DFT results

hybrid DFT (HSE06) run on TiCuGa₂ (space group P4/mmm) finished: compression modulus = 125 GPa
MACE-MPA-0 (machine-learned potential) run on Ti₆C₅ (space group C2/m) finished: compression modulus = 224 GPa
PBE0 run on Ca₃AlGa₂Si₂TaO₁₄ (space group C2) finished: compression modulus = 109 GPa
DFT (PBEsol) run on SrCaSb4 (space group P-1) finished: compression modulus = 34 GPa